compound & space group & case & functional & remark & close anti-site pair energy [eV] \\
\hline
1T-CrSe₂ & - & Cr–Se antisite pair, charge: 0 & r2SCAN+rVV10 & - & 2.87 \\
CaMn(CO3)2 & R-3 & Ca and Mn on each other's sites, charge: 0 & r2SCAN+U & - & 0.25 \\
CuHf₂Si₄ & Cmcm & Cu–Si antisite pair, charge: 0 & r2SCAN meta-GGA & - & 0.73 \\
zincblende CoN & - & Co–N antisite pair, charge: 0 & r2SCAN meta-GGA & - & 5.04 \\
CuZn2GaS4 & I-42m & Cu and Zn on each other's sites, charge: 0 & r2SCAN meta-GGA & - & 0.30 \\
MnY₄OSe₆ & P6₃mc & Mn–Y antisite pair, charge: 0 & r2SCAN meta-GGA & - & 1.41 \\
Bi₂Si₃O₉ & P6₃/m & Bi–Si antisite pair, charge: 0 & r2SCAN meta-GGA & - & 2.70 \\
L12 CrPt3 & Pm-3m & Cr and Pt on each other's sites, charge: 0 & r2SCAN meta-GGA & - & 0.58 \\
In₂Ni₉Zr & R3̄m & In–Zr antisite pair, charge: 0 & r2SCAN meta-GGA & - & 0.46 \\
Al₂Ca₂O₅ & Ima2 & Al–Ca antisite pair, charge: 0 & r2SCAN meta-GGA & - & 3.57 \\
As₂Se₃ & C2/m & As–Se antisite pair, charge: 0 & r2SCAN+rVV10 & - & 1.22 \\
Tb₄N₂Se₃ & C2/m & N–Se antisite pair, charge: 0 & r2SCAN meta-GGA & - & 2.19 \\
Fe₄BaO₇ & P6₃/m & Ba–Fe antisite pair, charge: 0 & r2SCAN+U & ends as another defect, in which an exchanged atom lies far from the site that it was given & 5.01 \\
B-Ta₂O₅ & - & O–Ta antisite pair, charge: 0 & r2SCAN meta-GGA & ends as another defect, in which an exchanged atom lies far from the site that it was given & 13.79 \\
ScGeTaO₆ & P4₂nm & Sc–Ta antisite pair, charge: 0 & r2SCAN meta-GGA & - & 0.31 \\
ZnMgY & P6̄2m & Mg–Zn antisite pair, charge: 0 & r2SCAN meta-GGA & - & 0.70 \\
La₂Si₂O₇ & P1 & La–Si antisite pair, charge: 0 & r2SCAN meta-GGA & ends as another defect, in which an exchanged atom lies far from the site that it was given & 3.82 \\
ordered Ga₀.₅Al₀.₅P & R3m & Al–Ga antisite pair, charge: 0 & r2SCAN meta-GGA & - & 0.00 \\
Ag₂PrGe₂ & I4/mmm & Ag–Ge antisite pair, charge: 0 & r2SCAN meta-GGA & - & 1.30 \\
MgCu2 & Fd-3m & Cu and Mg on each other's sites, charge: 0 & r2SCAN meta-GGA & - & 1.23 \\
Mg3Cr2Al18 & Fd-3m & Al and Mg on each other's sites, charge: 0 & r2SCAN meta-GGA & - & 0.70 \\
chalcopyrite BeGeP₂ & - & Be–Ge antisite pair, charge: 0 & r2SCAN meta-GGA & - & 1.00 \\
Ru₃La₂Ge₅ & Ibam & Ge–Ru antisite pair, charge: 0 & r2SCAN meta-GGA & - & 1.85 \\
Ti₂In₂O₇ & C2/m & In–Ti antisite pair, charge: 0 & r2SCAN meta-GGA & - & 1.27 \\
Cu₂NdGe₂ & I4/mmm & Cu–Ge antisite pair, charge: 0 & r2SCAN meta-GGA & - & 1.51 \\
In2S3 & R-3c & In and S on each other's sites, charge: 0 & r2SCAN meta-GGA & ends as another defect, in which an exchanged atom lies far from the site that it was given & 3.58 \\
AuCu3-type Pd₃Sc & - & Pd–Sc antisite pair, charge: 0 & r2SCAN meta-GGA & - & 1.88 \\
Pb3O4 & P42/mbc & O and Pb on each other's sites, charge: 0 & r2SCAN meta-GGA & ends as another defect, in which an exchanged atom lies far from the site that it was given & 5.57 \\
Cr₂Ti₄Ge₅ & Ibam & Cr–Ti antisite pair, charge: 0 & r2SCAN meta-GGA & - & 0.20 \\
Fe₂MnGe₃ & Cmmm & Fe–Mn antisite pair, charge: 0 & r2SCAN meta-GGA & - & 0.01 \\
ordered Mg₀.₅Cd₀.₅Te & P4̄m2 & Cd–Mg antisite pair, charge: 0 & r2SCAN+rVV10 & - & -0.01 \\
Ta₆Ba₃Si₄O₂₆ & P6̄2m & Si–Ta antisite pair, charge: 0 & r2SCAN meta-GGA & - & 3.38 \\